Computed values

Sn4S3Se, sheet; rev-vdW-DF2; lattice parameter along the a axis: 4.088 Å; length of lattice vector b: 4.346 Å; nearest-neighbor distance averaged over all atoms: 2.649 Å; separation of the outermost nuclei along the surface normal: 8.513 Å
MoV$_2$TaCN$_3$ in P3m1, No. 156, +1.2% equibiaxial strain in (0001); PBE; lattice parameter along the a axis: 2.883 Å; cell parameter along the c axis: 11.04 Å; density ρ: 9.046 g/cm3; nearest-neighbor distance averaged over all atoms: 2.132 Å; shortest Mo–X distance (X in the first shell): 2.178 Å; distance from molybdenum to the furthest atom in its first coordination sphere: 2.210 Å
HfTi2MoN4 in P3m1, at 1.5 GPa; PBE; lattice parameter along the a axis: 2.967 Å; cell parameter along the c axis: 10.72 Å; density ρ: 8.660 g/cm3; nearest-neighbor distance averaged over all atoms: 2.147 Å; shortest N–X distance (X in the first shell): 2.111 Å; distance from nitrogen to the furthest atom in its first coordination sphere: 2.292 Å
FeLiAs in P4/nmm, No. 129; PBEsol; lattice parameter along the a axis: 3.743 Å; cell parameter along the c axis: 6.098 Å; density ρ: 5.352 g/cm3; nearest-neighbor distance averaged over all atoms: 2.441 Å; shortest As–X distance (X in the first shell): 2.321 Å; distance from arsenic to the furthest atom in its first coordination sphere: 2.321 Å; vs observed: a = 3.791, c = 6.364 Å (tetragonal, 215 K)